formula; symmetry; case; method; remark; near-Fermi-level density of states (DOS, window half-width ≈ 0.4 eV) [states/eV per atom]
C15 TaV2; -; neutral vanadium-site vacancy, 24-atom cell; DFT (PBEsol); doubtful; 1.059
Ti3PtSi4; #6; neutral B in an interstitial position, 32-atom cell; DFT (PBE); -; 0.522
NiRh2Te4; Cm; -; DFT (PBE); -; 0.607
ZrTiSiGe; #6; -; DFT (r2SCAN); -; 0.384